According to PBEsol, a (010)-oriented monoclinic Cu₂S₅Sr₂U surface in C2/m, #12 (7.8 Å film) has an E_vac − E_VBM of 3.83 eV.